Simulation summary

## CsTlTeSe2 (space group C2/m), (010) surface, 10.7 Å film
r²SCAN+rVV10 results
E_vac − E_CBM: 2.95 eV

## Hf2RhZn (space group P4/mmm)
v2-sregTM results
theoretical band gap: 0.00 eV

## Mg6CrS8 (space group Fm-3m)
r2SCAN results
lattice parameter a: 10.32 Å

## LaRhPF (space group P4/nmm)
SG4 results
D(E) averaged from about 0.2 eV below to about 0.2 eV above E_F: 0.393 states/eV per atom

## Pt11Al5 (space group P2/m), neutral vacancy on the platinum sublattice (site 5 of 7), 32-atom cell, Pt-rich growth conditions
r²SCAN+SOC results
remark: doubtful: it includes the strain energy of another functional's geometry
formation energy: 1.79 eV

## SrMgIrGe2 (space group I-4m2), neutral germanium on the iridium site, 25-atom supercell
r2SCAN results
D(E) averaged from about 0.4 eV below to about 0.4 eV above E_F: 0.408 states/eV per atom

## TiMo5Al2 (space group P-4m2), cadmium substitutional on aluminum, on 1 of 8 sublattice sites
SevenNet-0 (machine-learned potential) results
substitution energy: 1.60 eV

## CaPd6Cu6 (space group C2/m), neutral vacancy on the copper sublattice (site 1 of 2), 26-atom supercell
SG4 results
remark: doubtful: the average over energy may be far from the value at the Fermi level itself, and can even change the other way
D(E) averaged from about 0.4 eV below to about 0.4 eV above E_F: 0.499 states/eV per atom

## Ba2Ga7Sn (space group P-4m2), neutral vacancy on the barium sublattice, 30-atom supercell
HSE06 results
remark: doubtful
D(E) averaged from about 0.4 eV below to about 0.4 eV above E_F: 0.280 states/eV per atom

## ordered VMoGe1.5Si2.5 (space group Amm2), manganese substitutional on vanadium (next to 3 Ge and 7 Si), on 1 of 6 sublattice sites
MS-B86bl results
D(E) averaged from about 0.4 eV below to about 0.4 eV above E_F: 0.325 states/eV per atom

## ordered GaP0.5As0.5, (010)-cut slab, approximately 14 Å in thickness, {11-20}-oriented in the parent hexagonal frame, nitrogen in place of the outermost arsenic
PBEsol results
IP: 4.46 eV

## Fe4CoPd2Ni (space group P4/mmm), neutral vacancy on the nickel sublattice, 32-atom supercell
HSE06 results
total spin moment per cell: 62.68 Bohr magnetons
maximum site-projected spin moment: 3.397 Bohr magnetons

## Cd2OS (space group P3m1), neutral vacancy on the cadmium sublattice (next to 3 O and 1 S), 36-atom supercell
r²SCAN+D4 results
remark: doubtful: the moment doesn't fit the electron count, so bands are partly filled on this k-mesh
total spin moment per cell: 1 Bohr magnetons
maximum site-projected spin moment: 0.101 Bohr magnetons

## LaScIn (space group P4/nmm)
PBEsol results
D(E) averaged from about 0.4 eV below to about 0.4 eV above E_F: 1.308 states/eV per atom

## Rh6PtGa (space group C2/m), neutral Pt-on-Ga antisite, 32-atom cell
vdW-DF3-opt2 results
D(E) averaged from about 0.4 eV below to about 0.4 eV above E_F: 1.287 states/eV per atom

## Pd2ZnIn2, (100)-cut slab, thickness: approx. 10 Å, indexing: ordered cell, substitution: Mg for outermost In
PBEsol results
average nearest-neighbour interatomic distance: 2.611 Å
geometric thickness (center to center of the outermost atoms): 8.830 Å
distance from a substituent to the closest unsubstituted atom of the slab: 2.707 Å

## Tl2ZnF4 (space group I4/mmm), (100) surface, 6.2 Å film
HISS results
theoretical direct gap E_g,dir: 4.375 eV

## B19′ TiPd, (010) surface plane, film 6.8 angstroms in thickness
PBEsol results
D(E) averaged from about 0.2 eV below to about 0.2 eV above E_F: 1.613 states/eV per atom

## ZrRh2Cu (space group P4/mmm)
optPBE-vdW results
D(E) averaged from about 0.4 eV below to about 0.4 eV above E_F: 0.808 states/eV per atom

## TiAu2Cu (space group P4/mmm), (110) surface plane, film 4.2 angstroms in thickness
r2SCAN results
remark: doubtful
total magnetic moment per atom: 0.29 μ_B/atom

## CrIr (space group P-6m2), Pd substituting for Ir, 1 in 18
r2SCAN results
lattice parameter a: 2.665 Å
lattice constant c: 4.194 Å
doped-site bond distance d_avg, averaged over the 12 nearest neighbours: 2.646 Å
change in average atomic volume: 0.068 %

## CdSnPAs (space group P1), neutral vacancy on the phosphorus sublattice, 32-atom supercell
PBEsol results
remark: doubtful
total spin moment per cell: 0.295 Bohr magnetons
maximum site-projected spin moment: 0.028 Bohr magnetons

## Ba3ZnN2O (space group P4/mmm), phosphorus substitutional on nitrogen, on 1 of 8 sublattice sites
HSE06 results
theoretical largest E_g near the Fermi energy: 1.638 eV
theoretical highest occupied to lowest unoccupied eigenvalue gap: 1.638 eV

## ordered Cd0.75Zn0.25Se0.5Te0.5 (space group Pmm2)
PBEsol results
theoretical largest E_g near the Fermi energy: 0.438 eV
theoretical highest occupied to lowest unoccupied eigenvalue gap: 0.438 eV

## ordered Sc0.875Al0.125N (space group P2/m)
r2SCAN results
lattice parameter a: 5.469 Å
unit cell dimension b: 3.152 Å
lattice constant c: 10.45 Å

## tetragonal antiperovskite Li2HOCl, neutral vacancy on the chlorine sublattice, 40-atom supercell
B3PW91 results
theoretical largest E_g near the Fermi energy: 4.265 eV
theoretical highest occupied to lowest unoccupied eigenvalue gap: 1.883 eV
total spin moment per cell: 1 Bohr magnetons
maximum site-projected spin moment: 0.013 Bohr magnetons

## Nb3N2 (space group R-3c), (10-11) surface plane, film 6.5 angstroms in thickness
HISS results
vacuum work function: 3.17 eV

## Cu2ZnSnO4 (space group Pmm2)
r²SCAN+D3(BJ) results
lattice parameter a: 5.426 Å
unit cell dimension b: 10.90 Å
lattice constant c: 4.077 Å

## LiPoO2Br (space group P21/m), (010) surface plane, film 8.2 angstroms in thickness
mBEEF results
theoretical band gap: 3.09 eV

## beta-V2O5, silver substitutional on vanadium (4-fold site), on 1 of 8 sublattice sites
r²SCAN+D3(BJ) results
lattice parameter a: 6.325 Å
unit cell dimension b: 3.465 Å
lattice constant c: 7.904 Å
doped-site bond distance d_avg, averaged over the 4 nearest neighbours: 2.007 Å
change in average atomic volume: 10.27 %

## CoNi3Cu2 (space group P3m1)
EAM (force field) results
remark: without LO-TO splitting
highest-frequency Γ mode without LO–TO splitting: 311 cm-1

## Nb5Mo3 (space group P4/mmm), (110) surface plane, film 9.1 angstroms in thickness
PBEsol results
D(E) averaged from about 0.2 eV below to about 0.2 eV above E_F: 0.964 states/eV per atom